Computed values

r2SCAN gives CaZrAsN in P4/nmm a calculated bandgap of 0.00 eV.
HSE06 predicts that potassium hexachloroniobate(V) in P21 has a calculated bandgap of 3.29 eV.
HSE06 predicts that Y2Bi3O6I3 in Fmm2 has a calculated bandgap of 2.85 eV.
PBE predicts that VMnBe4 in F-43m has a calculated bandgap of 0.00 eV.
r2SCAN gives Ba3Hf2SnO9 in P-3m1 a calculated bandgap of 4.94 eV.
DD-r2SCANH with spin-orbit coupling gives Li5TaO5 in I-4 a calculated bandgap of 6.88 eV.
DD-r2SCANH with spin-orbit coupling predicts that scheelite-type sodium perrhenate has a calculated bandgap of 7.31 eV.
HSE06 gives CsTl4Br5 in P4/mmm a calculated bandgap of 2.85 eV.
r2SCAN+rVV10 gives MoO2F in Cmcm a calculated bandgap of 0.84 eV.
PBEsol predicts that Ra2SrTeO6 in I4/m has a calculated bandgap of 3.22 eV.
HSE06 predicts that Tl2Pt3SeS3 in Cm has a calculated bandgap of 0.81 eV.
PBE predicts that monoclinic chromium(II) fluoride has a calculated bandgap of 1.48 eV.
HSE06 predicts that magnesium alanate in P1 has a calculated bandgap of 3.95 eV.
DD-r2SCANH with spin-orbit coupling gives Cs2Hg6S7 in P42nm a calculated bandgap of 1.80 eV. Measurements on it find a band gap of 1.63 eV (tetragonal).
r2SCAN gives CaAuSi in P-6m2 (no spin) a calculated bandgap of 0.00 eV.
PBE0 gives lithium tetrafluoroborate in I-4 a calculated bandgap of 11.03 eV.
HSE06 predicts that Rb2HgBr4 in Pbam has a calculated bandgap of 2.98 eV.
HSE06 gives Li2TiS3 in C2/m a calculated bandgap of 1.64 eV.
HSE06 predicts that Fr2NbOF5 in I4mm has a calculated bandgap of 6.22 eV.
r2SCAN predicts that MnFe2CoB4 in Pm has a calculated bandgap of 0.00 eV.
HSE06 gives SrCaGe in Pnma a calculated bandgap of 0.61 eV.
PBE predicts that Mn3Fe9B2P4 in P-62m has a calculated bandgap of 0.00 eV.
DD-r2SCANH predicts that KHP2O6 in C2 has a calculated bandgap of 10.52 eV.
r2SCAN gives Ca2InRuO6 in C2/m a calculated bandgap of 1.21 eV.